Q: What does PET-OMat-S (machine-learned potential) give for Mg2HfZr3In2 (Fmmm)?
A: The Voigt–Reuss–Hill shear modulus is 39.13 GPa, the isotropic Young's modulus in the Voigt–Reuss–Hill (VRH) scheme is 101.2 GPa, the maximum zone-centre vibrational frequency of the computational cell is 280.3 cm-1, the alloy formation enthalpy from the P4/mmm parent compounds MgZr2In and MgHf2In is -1.428 meV/atom, the polycrystalline Poisson's ratio ν (Hill average) is 0.293 and the vL (polycrystal) is 4.383 km s⁻¹.

Task: estimate the PET-MAD-S 1.6 (machine-learned potential) result for tetragonal MgIn2Po4 (No. 121).
Answer: Voigt–Reuss–Hill shear modulus 10.66 GPa, isotropic Young's modulus in the Voigt–Reuss–Hill (VRH) scheme 27.57 GPa, C11 34.09 GPa, C12 21.10 GPa, C13 16.77 GPa and C33 26.06 GPa

Q: What does MACE-MPA-0 (machine-learned potential) give for monoclinic InAl4BP6 (No. 8)?
A: The Voigt–Reuss–Hill shear modulus is 39.91 GPa, the isotropic Young's modulus in the Voigt–Reuss–Hill (VRH) scheme is 104.3 GPa, the maximum zone-centre vibrational frequency of the computational cell is 484.9 cm-1, the polycrystalline Poisson's ratio ν (Hill average) is 0.307, the Vickers hardness (empirical model) is 6.026 GPa and the vL (polycrystal) is 7.057 km s⁻¹.

Task: estimate the SevenNet-l3i5 (machine-learned potential) result for hexagonal MnNi6Sb (No. 187) (remark: not the ground state).
Answer: Voigt–Reuss–Hill shear modulus 48.65 GPa, isotropic Young's modulus in the Voigt–Reuss–Hill (VRH) scheme 133.8 GPa, C11 255.8 GPa, C12 154.2 GPa, C13 131.7 GPa and C33 260.1 GPa

Task: estimate the MACE-MPA-0 (machine-learned potential) result for monoclinic NaLi3Ru4O8 (No. 12).
Answer: Voigt–Reuss–Hill shear modulus 65.34 GPa, isotropic Young's modulus in the Voigt–Reuss–Hill (VRH) scheme 172.4 GPa, maximum zone-centre vibrational frequency of the computational cell 513.7 cm-1, alloy formation enthalpy from the Pnnm parent compounds LiRuO2 and NaRuO2 12.83 meV/atom, polycrystalline Poisson's ratio ν (Hill average) 0.319 and vL (polycrystal) 6.291 km s⁻¹

Task: estimate the DFT (PBEsol) result for triclinic MgHg2SSe2 (No. 1).
Answer: Voigt–Reuss–Hill shear modulus 14.88 GPa, isotropic Young's modulus in the Voigt–Reuss–Hill (VRH) scheme 40.77 GPa, polycrystalline Poisson's ratio ν (Hill average) 0.370, vL (polycrystal) 3.360 km s⁻¹, aggregate shear-wave velocity VS 1.526 km s⁻¹ and Debye temperature from elastic constants 171.5 K

Q: What does PET-OMat-S (machine-learned potential) give for tetragonal CrIr5 (No. 123)?
A: The Voigt–Reuss–Hill shear modulus is 196.4 GPa, the isotropic Young's modulus in the Voigt–Reuss–Hill (VRH) scheme is 487.3 GPa, the C11 is 618.9 GPa, the C12 is 113.5 GPa, the C13 is 207.3 GPa and the C33 is 521.6 GPa.

Q: What does MACE-MPA-0 (machine-learned potential) give for monoclinic BaSr3Cu2Si4O14 (No. 8)?
A: The Voigt–Reuss–Hill shear modulus is 36.88 GPa, the isotropic Young's modulus in the Voigt–Reuss–Hill (VRH) scheme is 96.43 GPa, the maximum zone-centre vibrational frequency of the computational cell is 944.2 cm-1, the alloy formation enthalpy from the P-421m parent compounds Ba2CuSi2O7 and Sr2CuSi2O7 is -0.479 meV/atom, the polycrystalline Poisson's ratio ν (Hill average) is 0.307 and the vL (polycrystal) is 5.718 km s⁻¹.

Q: What does MACE-MPA-0 (machine-learned potential) give for VInGa3 (R-3m)?
A: The Voigt–Reuss–Hill shear modulus is 37.09 GPa, the isotropic Young's modulus in the Voigt–Reuss–Hill (VRH) scheme is 93.45 GPa, the maximum zone-centre vibrational frequency of the computational cell is 277.9 cm-1, the alloy formation enthalpy from the Im-3m parent compounds VGa4 and VIn4 is 9.834 meV/atom, the polycrystalline Poisson's ratio ν (Hill average) is 0.260 and the vL (polycrystal) is 4.345 km s⁻¹.

Task: estimate the SevenNet-l3i5 (machine-learned potential) result for orthorhombic Ni3PdAu2Zn2 (No. 69).
Answer: Voigt–Reuss–Hill shear modulus 42.75 GPa, isotropic Young's modulus in the Voigt–Reuss–Hill (VRH) scheme 116.8 GPa, maximum zone-centre vibrational frequency of the computational cell 229.8 cm-1, polycrystalline Poisson's ratio ν (Hill average) 0.366, vL (polycrystal) 4.130 km s⁻¹ and aggregate shear-wave velocity VS 1.898 km s⁻¹

Q: What does PET-OMat-S (machine-learned potential) give for orthorhombic SrCoRh4P2 (No. 71)?
A: The Voigt–Reuss–Hill shear modulus is 62.70 GPa, the isotropic Young's modulus in the Voigt–Reuss–Hill (VRH) scheme is 164.8 GPa, the maximum zone-centre vibrational frequency of the computational cell is 410.2 cm-1, the alloy formation enthalpy from the Immm parent compounds SrRh5P2 and SrCo5P2 is -3.052 meV/atom, the polycrystalline Poisson's ratio ν (Hill average) is 0.314 and the vL (polycrystal) is 5.257 km s⁻¹.

Task: estimate the PET-OMat-S (machine-learned potential) result for hexagonal Sc2Co3Ga (No. 194).
Answer: Voigt–Reuss–Hill shear modulus 42.27 GPa, isotropic Young's modulus in the Voigt–Reuss–Hill (VRH) scheme 114.0 GPa, C11 203.1 GPa, C12 91.88 GPa, C13 90.53 GPa and C33 179.1 GPa

Q: What does PET-OMat-S (machine-learned potential) give for rhombohedral V4W (No. 166)?
A: The Voigt–Reuss–Hill shear modulus is 30.75 GPa, the isotropic Young's modulus in the Voigt–Reuss–Hill (VRH) scheme is 87.51 GPa, the C11 is 229.3 GPa, the C12 is 164.5 GPa, the C13 is 174.3 GPa and the C33 is 216.2 GPa.

Task: estimate the MACE-MPA-0 (machine-learned potential) result for orthorhombic ZrPt4HgAu3 (No. 42).
Answer: Voigt–Reuss–Hill shear modulus 41.74 GPa, isotropic Young's modulus in the Voigt–Reuss–Hill (VRH) scheme 116.4 GPa, maximum zone-centre vibrational frequency of the computational cell 170.6 cm-1, polycrystalline Poisson's ratio ν (Hill average) 0.395, vL (polycrystal) 3.682 km s⁻¹ and aggregate shear-wave velocity VS 1.535 km s⁻¹

Q: What does EAM (force field) give for orthorhombic Pt5PdCo4Ni2 (No. 44)?
A: The Voigt–Reuss–Hill shear modulus is 62.57 GPa, the isotropic Young's modulus in the Voigt–Reuss–Hill (VRH) scheme is 171.7 GPa, the maximum zone-centre vibrational frequency of the computational cell is 250.8 cm-1, the polycrystalline Poisson's ratio ν (Hill average) is 0.372, the vL (polycrystal) is 4.455 km s⁻¹ and the aggregate shear-wave velocity VS is 2.010 km s⁻¹.

Task: estimate the MACE-MPA-0 (machine-learned potential) result for monoclinic Co3Cu2NiAl6 (No. 6).
Answer: Voigt–Reuss–Hill shear modulus 72.44 GPa, isotropic Young's modulus in the Voigt–Reuss–Hill (VRH) scheme 189.5 GPa, maximum zone-centre vibrational frequency of the computational cell 351.1 cm-1, alloy formation enthalpy from the P2/m parent compounds Co5NiAl6 and Cu5NiAl6 -13.19 meV/atom, polycrystalline Poisson's ratio ν (Hill average) 0.308 and vL (polycrystal) 6.598 km s⁻¹